1. Ce2GaSb4As [Cmmm]: GGA-PBEsol E_form -0.6 eV/atom
2. PtAuSn2 [P-3m1, #164]: GGA-PBEsol E_form -0.3 eV/atom
3. Ga3AlP2As2 [Cm, #8]: GGA-PBE E_form -0.4 eV/atom
4. SrCaSn2O6 [P4/mmm, #123]: PW91 (remark: doubtful: it includes the strain energy of another functional's geometry) E_form -2.2 eV/atom
5. VIrSi [F-43m, #216]: r2SCAN meta-GGA E_form -0.8 eV/atom
6. TiNbS3Te [P3m1]: PBE+D3(BJ) E_form -1.1 eV/atom
7. Pt2PdRuSi4 [Pm, #6]: revPBE E_form -0.6 eV/atom
8. NiMn2NbO8 [C2/c]: PBE+U E_form -1.8 eV/atom
9. NiAs-type NiS: r2SCAN meta-GGA E_form -0.4 eV/atom; vs experiment: formation enthalpy = -92.8 kJ/mol (NiAs type, 298 K)
10. Cd2GaTaP4 [Pmm2, #25]: PET-OMat-S (machine-learned potential) E_form -0.1 eV/atom
11. NiCl2 [Fm-3m, #225]: r2SCAN meta-GGA (remark: doubtful: it includes the strain energy of another functional's geometry) E_form -0.3 eV/atom; vs experiment: NiCl2 (R-3m): formation enthalpy = -305.33 kJ/mol (298.15 K)
12. Pb2SnHfO6 [P4/mmm, #123]: GGA-PBE E_form -2.0 eV/atom
13. Ga3PAs2 [P3m1, #156]: PET-OMAD-S (machine-learned potential) E_form -0.3 eV/atom
14. TaNbN2 [P-6m2, #187]: WC (remark: doubtful: it includes the strain energy of another functional's geometry) E_form -1.1 eV/atom
15. PbAl2HfO6 [P4/mmm, #123]: MS2 (remark: doubtful: it includes the strain energy of another functional's geometry) E_form -2.5 eV/atom
16. ScVH2 [Pmmm]: GGA-PBE (remark: doubtful: it includes the strain energy of another functional's geometry) E_form -0.2 eV/atom
17. Fe3Cu3Se4 [Cm, #8]: PET-OMat-S (machine-learned potential) E_form 0.0 eV/atom
18. CsRbH2 [P4/mmm, #123]: PET-OMat-S (machine-learned potential) E_form -0.1 eV/atom
19. NiPtAg2Au4 [P4/mmm]: vdW-DF (remark: doubtful: it includes the strain energy of another functional's geometry) E_form 0.2 eV/atom
20. Cu2CdGeO4 [I4mm, #107]: r2SCAN meta-GGA E_form -0.8 eV/atom
21. Bi3SbSe6, atomically thin sheet: GGA-PBEsol E_form -0.3 eV/atom
22. Cd2Sn2S3Se [Pm, #6]: GGA-PBEsol E_form -0.5 eV/atom
23. NiCu [P-6m2, #187]: WC E_form 0.0 eV/atom
24. AgAuIn2O4 [P-6m2]: revPBE (remark: doubtful: it includes the strain energy of another functional's geometry) E_form -0.9 eV/atom
25. CdZnSe2 [R3m, #160]: PBE+D4 E_form -0.6 eV/atom
26. BiAlO3 [R3m, #160]: TPSS E_form -2.2 eV/atom
27. ZrTiSi2 [Cmmm]: GGA-PBEsol E_form -0.6 eV/atom
28. Pb2TiSnO6 [P4mm]: GGA-PBEsol E_form -1.9 eV/atom
29. Pt2Ir2GeSi3 [Pm, #6]: MACE-MPA-0 (machine-learned potential) E_form -0.6 eV/atom
30. AlNbO4 [P-4m2, #115]: SCAN E_form -3.0 eV/atom
31. ScSbSe2Te [R3m, #160]: revPBE (remark: doubtful: it includes the strain energy of another functional's geometry) E_form -0.8 eV/atom
32. ZnAl2SiO6 [P4/mmm]: SevenNet-0 (machine-learned potential) E_form -1.3 eV/atom